First-principles data

Compound & Case & Theory & Remark & Quadrupole coupling C_Q of ¹⁷O [MHz] \\
\hline
amorphous phase of InGaZnO4 (270 K/ps quench) & O atom (bonded to 1 In and 3 Zn; 3.05 Å from the defect) at interstitial H (charge -1; as H on metal; nearest metals Ga at 1.8 Å, Zn at 1.8 Å, Zn at 2.0 Å, Ga at 2.7 Å and In at 3.5 Å) & LAK on r2SCAN geometries & such values missed their lab check; a learned potential made the glass; usually not the lowest form at this charge & 2.03 \\
a-InGaZnO (In:Ga:Zn = 3:1:2) & O atom (bonded to 2 In and 1 Zn at 1.89 to 2.12 Å), quenched sample no. 2, free of defects & r2SCAN with semicore states & such values missed their lab check; a learned potential made the glass & 4.00 \\
amorphous In-Ga-Zn oxide (In:Ga:Zn = 2:1:2) & O atom (bonded to 2 In and 2 Zn; 2.70 Å from the defect) at an O vacancy holding one H (charge +1; as H on metal; the missing O was bonded to 3 In; nearest metals In at 2.1 Å, In at 2.1 Å, In at 2.6 Å, In at 3.3 Å and Zn at 3.5 Å) & HSE06 on r2SCAN geometries & such values missed their lab check; a learned potential made the glass & -1.93 \\
Ga2O3 (amorphous) & O atom (bonded to 3 Ga; 2.30 Å from the defect) at interstitial H (charge -1; as a hydroxyl; nearest metals Ga at 2.4 Å, Ga at 2.4 Å, Ga at 2.8 Å, Ga at 3.2 Å and Ga at 3.4 Å) & LAK on r2SCAN geometries & such values missed their lab check; a learned potential made the glass; metals trap two of the electrons, and in HSE06 such forms are almost never as stable as charge +1; includes a lasting rearrangement of the glass & 5.06 \\